Simulation summary

Calculations on Zn on Si's site in 4H-SiC (space group P63mc) (4H polytype, charge +1, spin 3/2, on the hexagonal site of Si, about C3v symmetry, nucleus: Si with 4 C at 1.87 to 1.89 Å, 1.87 Å from the atom with the most spin, mean of 3 alike) with r2SCAN on HSE06 geometries yield a ∫(ρ↑ − ρ↓) dV over the atom's Voronoi cell of 0.006 electrons. Calculations on the complex formed by interstitial Li and a Si vacancy (Li_i–V_Si) in quartz (silica) (space group P3_221, #154) (charge -2, spin 1/2, about C1 symmetry, nucleus: Si with 4 O at 1.60 to 1.64 Å, 1.6 Å from the atom with the most spin) with DD-PBE0 on HSE06 geometries (remark: HSE06, which gave the structure, may spread the hole too far) yield a ∫(ρ↑ − ρ↓) dV over the atom's Voronoi cell of 0.002 electrons.